reaction MoH2(EtCp)2* → MoH2(cyclo[C(CHCH3)CHCHCHCH])(EtCp)* + H* on Mo(110) precovered with 9.1 NH per nm², 1.75 nm² cell
functional: RPBE//rev-vdW-DF2
remark: the layer has a lower arrangement that the search missed; the layer rearranges into a higher form than its reference, and a lower one may exist
saddle-point energy with respect to the gaseous reactant: 1.67 eV
transition-state destabilisation relative to the clean surface, both energies referenced to the gas (positive = less stable): 3.37 eV

Rh(acac)3* → Rh(CH3C(O)CHC(CH2)O)(acac)2* + H* on CH3-modified Rh(211) (CH3 coverage 0.6 nm⁻²), 1.78 nm² cell, acac: acetylacetonate
functional: r²SCAN+rVV10//rev-vdW-DF2
remark: the same calculation in rev-vdW-DF2 missed its lab check on clean surfaces' barriers; any barrier to entering the layer is left out; the slab's lower magnetic state isn't used
saddle-point energy with respect to the gaseous reactant: -3.24 eV

bond-breaking step (CH3)3CNH2* → CH3C(CH2)(CH3)NH2* + hydrogen adatom on ruthenium (0001) with a preadsorbed CH3 density of 5.9 nm⁻², 1.02 nm² cell
functional: RPBE//rev-vdW-DF2
remark: any barrier to entering the layer is left out
saddle-point energy with respect to the gaseous reactant: 1.68 eV